Computed values

r2SCAN run on Ca₂ZrSnO₆ [No. 146] finished: closest Sn–O contact distance = 2.04 Å, closest Zr–O contact distance = 2.06 Å, closest Ca–O contact distance = 2.33 Å
r2SCAN run on MgZrZn₁₇ [No. 160] finished: Zn–Zn nearest-neighbor distance = 2.48 Å, closest Mg–Zn contact distance = 2.90 Å, closest Zr–Zn contact distance = 3.02 Å
r2SCAN+rVV10 run on TlBaSeBr [No. 166] finished: closest Tl–Se contact distance = 3.14 Å, closest Ba–Br contact distance = 3.17 Å
r2SCAN run on Pd5ZnAs [P4/mmm] finished: closest Pd–As contact distance = 2.49 Å, Pd–Pd nearest-neighbor distance = 2.76 Å, closest Pd–Zn contact distance = 2.76 Å
r2SCAN+rVV10 run on C₃₂H₃₄ [No. 2] finished: closest C–H contact distance = 1.08 Å, C–C nearest-neighbor distance = 1.39 Å
r2SCAN+rVV10 run on C7H6N2S3 [P21/c] finished: closest H–N contact distance = 1.01 Å, closest C–H contact distance = 1.08 Å, closest C–N contact distance = 1.38 Å, C–C nearest-neighbor distance = 1.39 Å, closest C–S contact distance = 1.66 Å
r2SCAN run on TlCr₄VS₈ [No. 8] finished: closest Cr–S contact distance = 2.35 Å, closest V–S contact distance = 2.36 Å, closest Tl–S contact distance = 3.27 Å
r2SCAN+U run on BaCu(CO₃)F₂ [No. 176] finished: closest C–O contact distance = 1.28 Å, closest Cu–F contact distance = 1.90 Å, closest Ba–F contact distance = 2.87 Å
r2SCAN run on SrCa2Pd8Pt [R-3m] finished: closest Pd–Pt contact distance = 2.67 Å, Pd–Pd nearest-neighbor distance = 2.68 Å, closest Ca–Pd contact distance = 3.08 Å, closest Sr–Pd contact distance = 3.11 Å
r2SCAN run on Zr₂TaIr₃ [No. 71] finished: closest Ta–Ir contact distance = 2.65 Å, closest Zr–Ir contact distance = 2.77 Å
r2SCAN+U+rVV10 run on Cs₃AgCu₂Cl₈ [No. 12] finished: closest Cu–Cl contact distance = 2.17 Å, closest Ag–Cl contact distance = 2.62 Å, closest Cs–Cl contact distance = 3.33 Å
r2SCAN+U run on KRa2Cr2F11 [I4/mmm] finished: closest Cr–F contact distance = 1.88 Å, closest Ra–F contact distance = 2.84 Å, closest K–F contact distance = 3.06 Å
r2SCAN+U run on SrCrVO₅ [No. 15] finished: closest V–O contact distance = 1.71 Å, closest Cr–O contact distance = 1.89 Å, closest Sr–O contact distance = 2.36 Å
r2SCAN run on Mo₅Sb₄ [No. 87] finished: closest Mo–Sb contact distance = 2.69 Å, Mo–Mo nearest-neighbor distance = 2.85 Å
r2SCAN run on RhInSn₂ [No. 63] finished: closest Rh–In contact distance = 2.78 Å, closest Rh–Sn contact distance = 2.79 Å
r2SCAN run on Ta₅Ga₁₃ [No. 65] finished: Ga–Ga nearest-neighbor distance = 2.57 Å, closest Ta–Ga contact distance = 2.66 Å